1. CdHgZn2S4 in P3m1, -3% biaxial strain in the (0001) plane: HSE06 calculated band gap 1.58 eV
2. In2Al3P2As3 in #160, 4 GPa: HSE06+D3(BJ) calculated band gap 1.43 eV
3. CsCrS2 in #166: PBE calculated band gap 1.02 eV
4. Na5Cl3Br2 in #71: HSE06@PBE calculated band gap 5.49 eV
5. GaAl2Sb3 in #156: PBE calculated band gap 0.37 eV
6. Nb2S3Se in P3m1, at 1.5 GPa: MS2 calculated band gap 0.00 eV
7. AuAgCd2 in #25: r²SCAN calculated band gap 0.00 eV
8. W4S5Se3 in Pm, Pm order with 25% unlike pairs: r²SCAN0 calculated band gap 2.11 eV
9. InP: GW (G₀W₀@LDA) calculated band gap 1.00 eV [measured: band gap 1.35 eV (cubic (-43m))]
10. ScZrRu3Ni3 in P-4m2, at 5 GPa: LDA calculated band gap 0.00 eV
11. BiRuO3 in #161, -1.5% [0001] uniaxial strain: PBEsol calculated band gap 0.00 eV
12. Sn2SeTe, two-dimensional crystal: HSE03 calculated band gap 0.58 eV
13. Mg6ZnO7 in #166: HSE06+D4 calculated band gap 5.40 eV
14. GeSb2S4, sheet: HSE03 calculated band gap 0.26 eV
15. Hf3SnSe8 in P-3m1, +0.8% biaxial strain in the (0001) plane: PBE+D3(BJ) calculated band gap 0.00 eV
16. CdSO3 in #11, same cell size and shape as PbSO3: PBEsol calculated band gap 1.74 eV